{"formula": "Co8Al", "sg": "I4/mmm", "xc": "DFT-PBEsol", "remark": "without LO-TO splitting", "ω_max(Γ) [cm^-1]": 340}
{"formula": "AlTi₂N", "sg": "P6₃/mmc, #194", "case": "Mo replacing Al (MoAl), 1/8 substitution", "xc": "rMS-RPBEl", "remark": "doubtful: it includes the strain energy of another functional's geometry", "substitution energy [eV]": 1.44}
{"formula": "SrScAgTe3", "sg": "P21/m", "case": "Cu substituting for Ag, 1 in 4", "xc": "DFT-r2SCAN", "unit-cell parameter a [Å]": 8.700, "b lattice parameter [Å]": 4.314, "lattice constant c [Å]": 9.838, "average distance from the dopant site to its 6 nearest neighbors [Å]": 2.761, "relative change in volume per atom [%]": -0.673}
{"formula": "AuY₂P₂O", "sg": "C2/m, #12", "case": "F replacing O (FO), 1/6 substitution", "xc": "HSE12", "N(E) within ~0.4 eV of E_F [states/eV per atom]": 0.119}
{"formula": "Ga₄Cu₃InO₈", "sg": "Pmm2, #25", "case": "neutral missing Cu atom (VCu) (site 2 of 3), 32-atom cell, chemical potentials of the pure elements", "xc": "r2SCAN+D3(BJ)", "energy of formation [eV]": 0.56}
{"formula": "Sn₂CuSr", "sg": "Cmcm, #63", "xc": "DFT-HSE06", "calculated energy band gap [eV]": 0.00}
{"formula": "CuNb₅O₆", "sg": "P4/mmm, #123", "case": "far configuration", "xc": "PBEsol+DMFT", "largest screened d-shell local moment in the paramagnetic phase [μB]": 0.092, "largest instantaneous d-shell magnetic moment [μB]": 1.571}
{"formula": "Al₂Ga₅As₃Sb₄", "sg": "Imm2, #44", "case": "neutral Ga-on-Sb antisite defect (GaSb) (next to 2 Al and 2 Ga), supercell of 28 atoms", "xc": "DFT-r2SCAN", "calculated E_LUMO − E_HOMO [eV]": 0.000}
{"formula": "Rb3NaRu2O8", "sg": "P-3m1", "case": "N substituting for O (2-fold site), 1 in 24", "xc": "DFT-r2SCAN", "total magnetic moment per cell [μB]": 11, "maximum spin magnetic moment on a single atom [μB]": 1.099}
{"formula": "InPd₅", "sg": "R32, #155", "case": "Ag replacing Pd (AgPd) (next to 2 In and 10 Pd), 1/20 substitution", "xc": "DFT-r2SCAN", "substitution energy [eV]": 0.12}
{"formula": "(110)-oriented Cu₃Ag₂Pt surface", "sg": "Pmmm, #47", "case": "8.8 Å thin film", "xc": "DFT-PBEsol", "workfunction [eV]": 4.95}
{"formula": "BiZrHf", "sg": "Pnma, #62", "case": "Pb replacing Bi (PbBi), 1/8 substitution", "xc": "DFT-HSE06", "substitution energy [eV]": 0.49}
{"formula": "(112̄0)-oriented SnPbMgSe₃ surface", "sg": "P3m1, #156", "case": "8.3 Å thin film", "xc": "HSEsol", "electron affinity (EA) [eV]": 3.35}
{"formula": "pyrochlore Sc2Si2O7", "sg": "Fd-3m", "xc": "DFT-r2SCAN", "absorption edge at α = 10 μm⁻¹ [eV]": 5.234, "optical reflectivity at a wavelength of 589 nm [%]": 11.89, "n at 589 nm": 2.053, "imaginary refractive index (589 nm)": 0.000, "n at 193 nm": 2.374, "expt.": "Sc2Si2O7 (thortveitite, C2/m): refractive index = 1.809 (single crystal, at 589 nm, greatest principal value)"}
{"formula": "ReMoS₂Te₂", "sg": "P3m1, #156", "case": "Bi replacing Re (BiRe) (site 1 of 2), 1/6 substitution", "xc": "DFT (LDA)", "remark": "doubtful: it includes the strain energy of another functional's geometry", "substitution energy [eV]": 1.58}
{"formula": "ZnNb₄Si", "sg": "P4/mcc, #124", "xc": "r2SCAN+SOC", "remark": "doubtful: it includes the strain energy of another functional's geometry", "heat of formation [eV per atom]": -0.35}